{"compound": "BaZnO2 (barium zincate)", "space_group": "Pnma", "system": "(100)-oriented surface, film 14.9 angstroms in thickness", "method": "DFT (LDA)", "E_vac − E_CBM [eV]": 2.03}
{"compound": "NbMn2 Laves phase", "measured": "a = 4.87, c = 7.97 Å (C14)", "method": "DFT-PBEsol", "a-axis length [Å]": 4.754, "c lattice constant [Å]": 7.792, "ρ [g/cm^3]": 8.832, "mean nearest-neighbor separation [Å]": 2.481, "shortest interatomic contact [Å]": 2.311}
{"compound": "IrO2 (iridium oxide)", "space_group": "P4_2/mnm", "system": "neutral Ir vacancy, iridium-rich, 24 atoms/cell", "method": "DFT-r2SCAN", "defect formation enthalpy ΔH_f [eV]": 3.93}
{"compound": "Ru4Co3Ir5", "space_group": "C2", "method": "r²SCAN+rVV10", "remark": "doubtful: it includes the strain energy of another functional's geometry", "heat of formation [eV atom⁻¹]": 0.06}